Compound  Symmetry  System  Method  Remark  Isotropic hyperfine coupling constant of ⁶⁷Zn [MHz]  ⁶⁷Zn dipolar hyperfine coupling T (A∥ = a_iso + 2T) [MHz]
IGZO  P2/m, No. 10  N_O-V_In associate, Ga and Zn ordered in rows, charge 0, spin 1, on the In site with 6 O at a mean 2.19 Å and the O site with 1 Ga and 3 In at a mean 2.15 Å, about C1 symmetry, nucleus: Zn with 4 O at 1.94 to 2.19 Å and 1 N at 2.13 Å, 2.13 Å from the atom with the most spin  DD-PBE0 on HSE06 geometries  the isotropic part lacks core polarization  23.9  2.99
zincite (zinc oxide)  -  V_O-V_O associate, charge +1, spin 1/2, about C1 symmetry, nucleus: Zn with 3 O at 1.94 to 1.95 Å, with the most spin  PBEsol on HSE06 geometries  this charge is never the stable one; the isotropic part lacks core polarization  92.2  5.56